Calculated properties

PW91 run on CsCl-type HfCo (remark: not the ground state; doubtful) finished: largest on-site spin moment = 0.536 μ_B
PBE run on NaLiTa2O4 in P-3m1, biaxially strained by -0.8% in the (0001) plane finished: calculated minimum direct energy gap = 1.871 eV
r²SCAN run on Ni4GeSi3 in R3 finished: ΔHf = -0.28 eV/atom
GFN1-xTB (tight binding) run on CSi5 in P3m1 finished: bulk modulus = 92 GPa